Computed values

formula; space group; method; magnetic moment per atom [μ_B/atom]
triclinic TlCoW₂O₈; P1; r²SCAN; 0.3